methylated a-SiO2 (SiOCH model) with 2.8 Si-CH3 and 1.4 OH per nm², FC6H4NH2 adsorbed, 1.45 nm² periodic slab model / ωB97M-V//r2SCAN+rVV10 (remark: not checked against measurements; one patch of a glass that a learned potential made; the slab may have a lower form) / molecular adsorption energy (negative if bound) -0.99 eV
aqueous cleavage of the Sb-O bond of Sb(OH)2-OSb(OH)2 (a cluster model of the native oxide of a III-V compound of Sb) by HF2⁻, 1 M etchant, 3 more waters treated explicitly, associative channel / r2SCAN-D4/SMD//B3LYP-D4 (remark: this method missed its lab check; no saddle was found, so a constrained structure stands in for it) / Gibbs free energy of TS3 (Sb-O bond cleavage) relative to the separated reactants at 25 °C 8.9 kJ mol⁻¹
Ti(CH3NCH2)* dissociation to Ti* + CH3NCH2* over Si/Ti-terminated Ti5Si3(0001) / rev-vdW-DF2 (remark: this method puts whole depositions too far uphill; the program warned about an electronic state) / ΔE_rxn (species adsorbed separately) 0.24 eV
a Si vacancy near the interface of SiO2 on the polar faces of 4H-SiC, 3.8 Å into the 4H-SiC from interface 2, the C face, (000-1), of 4H-SiC against SiO2, at a site bonded to 4 C / HSE06 hybrid DFT (remark: one site in one model; the defect moves or rebonds away from this site) / spin-only total magnetic moment of the supercell, charge state 0 2 Bohr magnetons / shortest C···C separation across the vacancy, charge state 0 1.57 Å / Hirshfeld spin on the main spin-bearing atom, C, q = 0 0.48 Bohr magnetons